DFT results

Within the filling of voids (a learned potential's choice of filling), double perovskite Ba2MgWO6 (element: H) is found to have a moles of H atoms taken up per mole of host formula units of 8.